Ga3AsTeSe2 (No. 8); r2SCAN and r2SCAN+rVV10; low-frequency dielectric constant: 12
Rb2TiI6O18 (No. 148); r2SCAN; low-frequency dielectric constant: 18
BZBP (No. 31); r2SCAN; low-frequency dielectric constant: 9
lithium aluminum selenide (No. 33); r2SCAN; low-frequency dielectric constant: 7
Hf2K2O5 (No. 52); r2SCAN; low-frequency dielectric constant: 17
SrLi2GeS4 (No. 121); r2SCAN; low-frequency dielectric constant: 9
HgCd2SeS2 (Cmc21); r2SCAN and r2SCAN+rVV10; low-frequency dielectric constant: 12
indium vanadate-I; r2SCAN; low-frequency dielectric constant: 10